DFT results

We ran MACE-MPA-0+D3(BJ) (machine-learned potential) on AlGaSe3 in R32, No. 155 and found that its bulk modulus B is 76 GPa.

We ran PET-MAD-S 1.6 (machine-learned potential) on Ag2CdTl in Pmm2 and found that its bulk modulus B is 53 GPa.

We ran optB88-vdW on CaF2-type CoSi2 and found that its bulk modulus B is 159 GPa. Experimentally, CoSi2 (Fm-3m) has a bulk modulus of 158 GPa (298 K, 660 A film on Si(100), from fitted C11 and C12, Brillouin scattering).

When Ag3Zn in Cmmm, No. 65 is calculated with PET-OMat-S (machine-learned potential), the bulk modulus B is 86 GPa.